Task: estimate the r2SCAN result for Cd₅Be₃S₇Te (Cm) (under uniaxial strain of -3% in the [010] direction).
Answer: CBM effective mass 0.22 m₀

Q: What does PBEsol give for Zn2SiO4-V (Imma)?
A: The CBM effective mass is 0.30 m₀.

Q: What does HSEsol give for half-Heusler TiNiGe (under uniaxial strain of +1.6% in the [111] direction)?
A: The CBM effective mass is 0.63 m₀.

Task: estimate the HSE06 result for FrCsMnF₅ (Pmmm) (remark: doubtful).
Answer: CBM effective mass 6.52 m₀

Task: estimate the r2SCAN result for Sr3WO6 (C2/m) (+1% biaxial strain in the (010) plane).
Answer: CBM effective mass 0.99 m₀

Task: estimate the TASK result for hexagonal strontium nickelate (P6₃/mmc) (at 3 gigapascals).
Answer: CBM effective mass 1.57 m₀

Q: What does HSE06+D3(BJ) give for C₆Al₂Cl₁₀N₂Se₄ (P1̄)?
A: The CBM effective mass is 2.29 m₀.

Task: estimate the SCAN result for MgCd2ZnTe4 (Pmm2).
Answer: CBM effective mass 0.11 m₀

Task: estimate the PBEsol result for Cs₄Ca₄AsPSb₂ (Aem2) (remark: doubtful: two programs disagree under PBEsol).
Answer: CBM effective mass 0.31 m₀

Q: What does mBEEF give for C₆H₂₈N₆S₆Pb₂ (P1̄) (remark: doubtful)?
A: The CBM effective mass is 4.27 m₀.

Task: estimate the HLE16 result for C₁₂H₁₄N₄O₂ (P2₁/c) (at 3 gigapascals).
Answer: CBM effective mass 3.32 m₀

Task: estimate the PBEsol result for BaAl₂ZrO₆ (R32).
Answer: CBM effective mass 1.45 m₀

Task: estimate the LMBJ result for Mg3Ga2O6 (R3m).
Answer: CBM effective mass 0.42 m₀

Task: estimate the r2SCAN result for C₃H₉Br₂ITe (C2/c) (remark: doubtful).
Answer: CBM effective mass 5.67 m₀

Task: estimate the HSE06+D3(BJ) result for SiH₃BrClF (Pnma).
Answer: CBM effective mass 3.04 m₀

Q: What does PBEsol give for Bi₂MoO₆ (I4̄2m)?
A: The CBM effective mass is 0.74 m₀.

Task: estimate the TASK result for C₆H₁₆Al₂Cl₄N₂ (P1̄) (at 1.5 gigapascals).
Answer: CBM effective mass 0.89 m₀

Task: estimate the r2SCAN+rVV10 result for Ti₃Sn₂S₃Se₇ (P3m1) (remark: doubtful: the gap is so narrow that the bands may be inverted).
Answer: CBM effective mass 0.85 m₀

Q: What does PBEsol give for CdZn₃S₃Te (R3m)?
A: The CBM effective mass is 0.13 m₀.

Task: estimate the AM05 result for KNaMnH₆ (P4/nmm).
Answer: CBM effective mass 2.17 m₀

Q: What does GAM give for MgTl₂CdF₆ (P4/mmm) (at 6 gigapascals)?
A: The CBM effective mass is 0.48 m₀.

Q: What does LDA give for niobium(V) oxide (P1̄)?
A: The CBM effective mass is 1.02 m₀.
Experimentally, Nb2O5 (phase not stated) has an electron mass of 3 m_e (density-of-states).

Task: estimate the r2SCAN result for CN (Pnnm) (at 4 gigapascals) (remark: doubtful: the k-points may have missed a band edge, or a crossing of bands).
Answer: CBM effective mass 0.92 m₀

Q: What does r2SCAN+rVV10 give for C₁₆H₁₄IN₃Se₂ (P1)?
A: The CBM effective mass is 3.51 m₀.